DFT results

Formula  Case  Functional  Remark  Mean net charge from Bader analysis of H$_2$O with 1 cation neighbour on the polarisation's positive face [e]
free-standing HfO$_2$ slab (parent phase: polar orthorhombic Pca21, orientation: (111), cation layers: 5)  P ∥ c, 6 H$_2$O(ads) per face, 45 Å² cell  r2SCAN+rVV10  not checked against measurements  -0.02